First-principles data

Formula	Case	Method	Remark	Distance from the S atom to its nearest neighbour, Si (charge +1) [Å]	Displacement of the S atom from the lattice site (charge +1) [Å]	Distance from the S atom to its nearest neighbour, Si (charge 0) [Å]	Displacement of the S atom from the lattice site (charge 0) [Å]	Distance from the S atom to its nearest neighbour, Si (charge -1) [Å]	Displacement of the S atom from the lattice site (charge -1) [Å]
α-silicon nitride	S$_{\mathrm{N}}$ defect, substitutional on Wyckoff letter c (multiplicity 6), silicon coordination number 3, mean neighbour distance 1.73 Å	DFT-r2SCAN	this charge state isn't settled	2.08	0.47	2.07	0.95	2.05	0.36